orthorhombic MgP2 in Pna21 by DFT (r2SCAN) -> one-dimensional rms displacement of Mg atoms at 0 K 0.060 Å, one-dimensional rms displacement of P atoms at 0 K 0.053 Å
cubic Li9NS3 in Pm-3m by DFT (r2SCAN) -> one-dimensional rms displacement of Li atoms at 0 K 0.090 Å, one-dimensional rms displacement of N atoms at 0 K 0.059 Å, one-dimensional rms displacement of S atoms at 0 K 0.053 Å